ordered Sn0.25Ge0.75Se0.125S0.375Te0.5 in Pm, monoclinic | PBEsol (remark: doubtful: the gap is so narrow that the bands may be inverted) | mean electron mass: 0.16 electron masses
Ti-Ir-Zn-Ga compound TiIrZnGa in F-43m, cubic | WC | mean electron mass: 1.57 electron masses
magnesium carbodiimide (MgCN2) in R-3m, rhombohedral | vdW-DF2 | mean electron mass: 0.92 electron masses
BSi2P in I-42d | r2SCAN (remark: doubtful) | mean electron mass: 0.30 electron masses
barium lead oxide (Ba5Pb3O8) in I4mm, tetragonal | PBEsol+D3 (remark: doubtful) | mean electron mass: 2.69 electron masses
MgMnBi2S4Cl2 in C2/m, monoclinic | r²SCAN+rVV10 (remark: not the ground state) | mean electron mass: 0.48 electron masses
SrSiV2O8 in P-3, trigonal | BEEF-vdW (remark: doubtful) | mean electron mass: 3.93 electron masses
MgMn2O8 in P-3m1, sheet, 2 layers | HSEsol (remark: doubtful) | mean electron mass: 3.41 electron masses
SiAsS in P-1, sheet, 4 layers | revTPSS (remark: doubtful: the cell may not be fully relaxed) | mean electron mass: 0.36 electron masses
SrPb2O2Cl2 in C2/m, sheet, 2 layers | r2SCAN | mean electron mass: 0.56 electron masses
Ca4GeTe4S in I4, tetragonal | PBEsol | mean electron mass: 0.42 electron masses
lithium aluminum gallium oxide (Li3Al2GaO6) in C2/m, monoclinic | LDA | mean electron mass: 0.54 electron masses